Simulation summary

crystal & case & functional & remark & result \\
\hline
the reaction H2* → 2 H* on Ru(0001) precovered with 5.9 CO per nm² & 1.02 nm² cell & rev-vdW-DF2 & - & TS bond distance of the cleaving H–H bond 1.20 Å; ν_imag of the transition state (magnitude, slab frozen) 789 cm^-1; net atomic Bader charges summed over the adsorbate in the transition state -0.11 e \\
H2 dissociation (H2* → 2 H*) on Rh(211) with 2.8 preadsorbed CH2CHCH2 per nm² & 1.07 nm² of surface per periodic cell & rev-vdW-DF2 & the barrier may be too high, as the path starts above the reactants' lowest state & TS bond distance of the cleaving H–H bond 1.12 Å; ν_imag of the transition state (magnitude, slab frozen) 633 cm^-1; net atomic Bader charges summed over the adsorbate in the transition state -0.02 e; ΔE_ZPE‡ for the forward reaction -0.06 eV \\